First-principles data

Compound & Functional & Phonon-limited resistivity at 77 K by Ziman's formula in r2SCAN [μΩ cm] & Rise of the phonon-limited resistivity with temperature at 300 K in r2SCAN [% per K] & Ratio of the highest to the lowest resistivity by direction in r2SCAN & Phonon-limited resistivity at 300 K along the best direction in r2SCAN [μΩ cm] \\
\hline
C15b YbCu₄In & r²SCAN & 2.18 & 0.352 & 1 & 12.08 \\